Simulation summary

1. Na2WF7 in C2/c, No. 15: r²SCAN+U asymptotic Curie temperature -0.57 K
2. ScHfCu in P4/nmm, No. 129: r2SCAN meta-GGA asymptotic Curie temperature 425 K
3. Rb2KWF6 in Fm-3m, No. 225: r²SCAN+U asymptotic Curie temperature -1.1 K
4. Gd2Te4SO14 in P-1: r2SCAN meta-GGA asymptotic Curie temperature -0.79 K
5. Na2CuO2 in Immm, No. 71: r²SCAN+U asymptotic Curie temperature -9.0 K
6. Ca2CrVO7 in Cm, No. 8: r²SCAN+U asymptotic Curie temperature -0.45 K
7. WP4O12 in C2/c, No. 15: r²SCAN+U asymptotic Curie temperature -7.2 K
8. Ca2RhO4 in Cmmm, No. 65: r2SCAN meta-GGA asymptotic Curie temperature 273 K
9. Ca2GdRuO6 in Pc, No. 7: r2SCAN meta-GGA asymptotic Curie temperature -14 K
10. RaOsF6 in R-3m, No. 166: r2SCAN meta-GGA asymptotic Curie temperature -0.44 K
11. La4FeO8 in Cmmm, No. 65: r²SCAN+U asymptotic Curie temperature -42 K
12. Sr3RuN3 in Cmcm, No. 63: r2SCAN meta-GGA asymptotic Curie temperature -117 K